First-principles data

LiGa₃Sb₂Se₂ [P-4m2] by DFT (r2SCAN) -> me* 0.08 m0
ZnGaBO₄ [I-4] by DFT (r2SCAN) -> me* 0.38 m0
gallium selenide [P-6m2] by r2SCAN+D4 -> me* 0.22 m0; vs expt.: GaSe (phase not stated): electron mass 0.17 m_e (in the basal plane, direct-gap conduction band minimum)
YZn₃N₃ [P6₃/mmc] by DFT (r2SCAN) -> me* 0.17 m0
CaIn3P3 [P3m1] by HSE06 with spin-orbit coupling where it matters -> me* 0.16 m0
Al₂SnS₄ [I422] by DFT (r2SCAN) -> me* 0.31 m0
NaLiCdO₂ [P3m1] by DFT (r2SCAN) -> me* 0.31 m0
WMo₂Te₆ [P-6m2] by r2SCAN+D4 -> me* 0.89 m0